{"compound": "Lu4RhI5 (lutetium rhodium iodide)", "space_group": "#12", "method": "r2SCAN+rVV10", "net magnetic moment μ [μB/atom]": 0.00}